Computed values

| formula | symmetry | system | experiment | theory | remark | CBM depth below vacuum [eV] |
|---|---|---|---|---|---|---|
| monoclinic ZrO2 | P21/c | (010) surface, 5.2 Å film | ZrO2 (phase not stated): electron affinity 2.4 eV | HSE06@PBE | - | 1.37 |
| ordered ZnSe0.5Te0.5(11-20) surface | P3m1, trigonal | film thickness 4.1 Å | - | hybrid DFT (HSE06) | - | 2.69 |
| alpha-cristobalite SiO2(001) surface | - | film thickness 8.9 Å | SiO2 (amorphous): electron affinity 0.9 eV (298 K) | DFT (PBE) | - | 4.51 |
| InGaN2 | R3m | (11-20) surface, 5.1 Å film | - | PW91 | - | 4.44 |
| CdCl2 | R-3m | sheet, 3 layers | - | DFT (r2SCAN) | - | 4.10 |
| rock-salt MgO(110) surface | - | film thickness 11.9 Å | MgO (Fm-3m): electron affinity 1 eV | DFT (PBEsol) | - | 2.54 |
| SnSi5 | Imm2 | (010) surface, 5.9 Å film, hydrogen-capped | - | DFT (PBEsol) | - | 3.30 |
| ordered Ga0.25Al0.75N(010) surface | Cm, monoclinic | film thickness 6.3 Å | - | DFT (PBE) | - | 3.37 |
| In2NP(11-20) surface | P3m1, trigonal | film thickness 7.8 Å | - | PBE+D3(BJ) | - | 4.61 |
| B1 PbSe(110) surface | - | film thickness 8.8 Å | PbSe (Fm-3m): electron affinity 4.2 eV | hybrid DFT (HSE06) | - | 3.38 |
| InS | C2/m, monoclinic | 2D sheet, 2L | - | PBE+D3(BJ) | - | 3.86 |
| PtS2 | P-3m1, trigonal | 2D sheet, 2L | - | r2SCAN+rVV10 | - | 4.84 |
| Ge3STe2(010) surface | Cm, monoclinic | film thickness 4.0 Å | - | hybrid DFT (HSE06) | - | 3.79 |
| SnSiO4 | Cmmm | (010) surface, 9.8 Å film | - | HSE06@PBE | - | 5.45 |
| In2Ga2AlP5(11-20) surface | R3m, rhombohedral | film thickness 4.0 Å | - | DFT (PBE) | - | 3.67 |
| TeO2(010) surface | P2_12_12_1, orthorhombic | film thickness 4.9 Å | - | DFT (PBE) | - | 2.13 |
| HfPt2SSe5 | Cm, monoclinic | 2D sheet, 2L | - | HSE06@PBE | doubtful: the cells may differ in a second way, such as a distortion that only some of them made, so their differences needn't come from the stated change | 4.58 |
| CdSnO3(001) surface | C2/m, monoclinic | film thickness 7.0 Å | - | DFT (PBE) | - | 6.26 |
| alpha-LiAlO2(11-20) surface | R-3m, rhombohedral | film thickness 5.6 Å | - | DFT (PBE) | - | 2.39 |
| karrooite (MgTi2O5) | - | (001) face, film thickness 15.2 Å | - | RPBE | - | 3.55 |
| ordered GeS0.4Te0.6(010) surface | Cm, monoclinic | film thickness 6.0 Å | - | DFT (PBE) | - | 4.09 |
| Ga5As4Sb | R3m | (11-20) surface, 6.1 Å film | - | DFT (r2SCAN) | - | 4.74 |
| LaAsTe(010) surface | Pnma, orthorhombic | film thickness 8.3 Å | - | DFT (r2SCAN) | - | 3.40 |
| HfSSe | P3m1, trigonal | 2D sheet, 2L | - | rVV10 | - | 5.12 |
| MgZnSe2 | R-3m | (10-10) surface, 4.4 Å film | - | HSEsol | - | 4.13 |
| alpha-quartz GeO2 | P3121 | (0001) surface, 9.6 Å film | - | DFT (r2SCAN) | - | 4.63 |
| ordered Zr0.5Ti0.5O2(001) surface | P2/c, monoclinic | film thickness 7.6 Å | - | hybrid DFT (HSE06) | - | 3.05 |
| InTe(010) surface | C2/m, monoclinic | film thickness 6.7 Å | - | DFT (PBEsol) | - | 4.67 |
| SrCl2 | Pnnm | (010) surface, 13.3 Å film | - | r2SCAN+D3(BJ) | - | 2.09 |
| WTeSe | C2/m, monoclinic | 2D sheet, number of layers: 1 | - | HSE06@PBE | - | 3.05 |
| ZrPtS2Se2 | - | I at the S position (I_S) (next to 1 Pt and 2 Zr) in a sheet, doped with 8.33% iodine | - | DFT (LDA) | doubtful | 5.57 |
| zinc-blende GaSb(110) surface | F-43m, cubic | film thickness 17.6 Å | electron affinity 4.06 eV (single crystal, (110) face, photoelectric threshold minus gap) | HSE03 | - | 3.89 |